| formula | space group | case | experimental value | theory | result |
|---|---|---|---|---|---|
| Y2Si3 | Imm2 | - | - | DFT (r2SCAN) | ρ 4.05 g/cc; energy above the convex hull of competing phases 88 meV/atom; cohesive energy 5.12 eV atom⁻¹; N(E<sub>F</sub>) 0.26 per eV per atom |
| Al1 Ca7 Mo8 O32 | P1, #1 | - | - | r2SCANh | ρ 4.35 g/cc; energy above the convex hull of competing phases 61 meV/atom |
| Lu2 Te3 | Fddd, #70 | - | density = 7.8 g/cm³ (orthorhombic, 298 K) | r2SCAN+rVV10 | ρ 7.49 g/cc; energy above the convex hull of competing phases -132 meV/atom; cohesive energy 4.89 eV atom⁻¹ |
| Al2 Sc1 | Cmmm, #65 | - | Al2 Sc1 (Fd-3m): density = 3.017 g/cm³ (X-ray density) | DFT (r2SCAN) | ρ 3.04 g/cc; energy above the convex hull of competing phases 69 meV/atom; cohesive energy 4.20 eV atom⁻¹; N(E<sub>F</sub>) 0.46 per eV per atom |
| Bi1 O7 Ru2 Y1 | Imma, #74 | - | - | DFT (r2SCAN) | ρ 7.56 g/cc; energy above the convex hull of competing phases 7 meV/atom; cohesive energy 5.37 eV atom⁻¹ |
| Al7 Mn1 N16 Ti8 | P-1, #2 | - | - | DFT (r2SCAN) | ρ 4.88 g/cc; energy above the convex hull of competing phases 207 meV/atom; cohesive energy 5.97 eV atom⁻¹; N(E<sub>F</sub>) 0.29 per eV per atom |
| La2 O4 Sr1 | Fd-3m, #227 | - | - | DFT (r2SCAN) | ρ 5.19 g/cc; energy above the convex hull of competing phases 72 meV/atom; cohesive energy 6.41 eV atom⁻¹ |
| Co1 Ga3 Lu2 | P-3m1, #164 | - | - | r2SCAN+rVV10 | ρ 9.64 g/cc; energy above the convex hull of competing phases 17 meV/atom; cohesive energy 4.48 eV atom⁻¹; N(E<sub>F</sub>) 0.28 per eV per atom |
| Ir1 Na1 O3 | Cmcm, #63 | - | - | DFT (PBEsol) | ρ 7.80 g/cc; energy above the convex hull of competing phases -27 meV/atom; N(E<sub>F</sub>) 0.50 per eV per atom |
| TiMnPt2 | I4/mmm | - | - | DFT (r2SCAN) | ρ 13.63 g/cc; energy above the convex hull of competing phases 7 meV/atom; cohesive energy 5.69 eV atom⁻¹; N(E<sub>F</sub>) 0.50 per eV per atom |
| AgInS2 | P-4m2 | - | AgInS2 (chalcopyrite, I-42d): density = 5 g/cm³ (low-temperature form) | r2SCAN+rVV10 | ρ 4.92 g/cc; energy above the convex hull of competing phases 10 meV/atom; cohesive energy 3.54 eV atom⁻¹ |
| Fe7 Li5 O12 | C2, #5 | - | - | r2SCAN+U | ρ 4.70 g/cc; energy above the convex hull of competing phases 22 meV/atom |
| Nb3Sb | I-42m | - | Nb3Sb (β-W, Pm-3n): density = 9.126 g/cm³ | DFT (r2SCAN) | ρ 8.64 g/cc; energy above the convex hull of competing phases 204 meV/atom; cohesive energy 5.62 eV atom⁻¹; N(E<sub>F</sub>) 0.54 per eV per atom |
| rock-salt ZrN | Fm-3m | no spin | ZrN (NaCl type, Fm-3m): density = 7.349 g/cm³ (X-ray density), cohesive energy = 7.25 eV per atom | r2SCAN+rVV10 | ρ 7.29 g/cc; cohesive energy 7.41 eV atom⁻¹; N(E<sub>F</sub>) 0.322 per eV per atom |
| Au8 Sn3 Sr3 | Pnnm, #58 | - | - | DFT (r2SCAN) | ρ 11.16 g/cc; energy above the convex hull of competing phases -5 meV/atom; cohesive energy 3.64 eV atom⁻¹; N(E<sub>F</sub>) 0.30 per eV per atom |
| Ti3C2As | P63/mmc | - | - | DFT (r2SCAN) | ρ 5.51 g/cc; energy above the convex hull of competing phases -6 meV/atom; cohesive energy 6.36 eV atom⁻¹; N(E<sub>F</sub>) 0.57 per eV per atom |
| Sc6Sn2O | P-3m1 | - | - | DFT (r2SCAN) | ρ 4.84 g/cc; energy above the convex hull of competing phases 6 meV/atom; cohesive energy 4.89 eV atom⁻¹; N(E<sub>F</sub>) 0.56 per eV per atom |
| Fe1 Si1 V1 | P-62m, #189 | - | - | DFT (r2SCAN) | ρ 6.10 g/cc; energy above the convex hull of competing phases 16 meV/atom; cohesive energy 5.09 eV atom⁻¹; N(E<sub>F</sub>) 0.66 per eV per atom |
| Al7 Cu8 O16 Zr1 | R-3m, #166 | - | - | B3LYP | ρ 5.02 g/cc; energy above the convex hull of competing phases 142 meV/atom |
| BaSrNi | C2/m | - | - | DFT (r2SCAN) | ρ 3.82 g/cc; energy above the convex hull of competing phases 30 meV/atom; cohesive energy 2.83 eV atom⁻¹; N(E<sub>F</sub>) 0.68 per eV per atom |
| Sr3Lu4O9 | R32 | - | - | DFT (r2SCAN) | ρ 7.50 g/cc; energy above the convex hull of competing phases 68 meV/atom; cohesive energy 6.50 eV atom⁻¹ |
| Li7 O6 Ta1 | R3, #146 | - | - | DFT (r2SCAN) | ρ 4.21 g/cc; energy above the convex hull of competing phases 36 meV/atom; cohesive energy 4.94 eV atom⁻¹ |
| C2 Ge1 Hf1 Ta2 | P6<sub>3</sub>/mmc, #194 | - | - | DFT (r2SCAN) | ρ 13.02 g/cc; cohesive energy 7.62 eV atom⁻¹; N(E<sub>F</sub>) 0.358 per eV per atom |
| As5 La6 Te1 | C2/m, #12 | - | - | DFT (PBEsol) | ρ 6.34 g/cc; energy above the convex hull of competing phases -1 meV/atom; N(E<sub>F</sub>) 0.22 per eV per atom |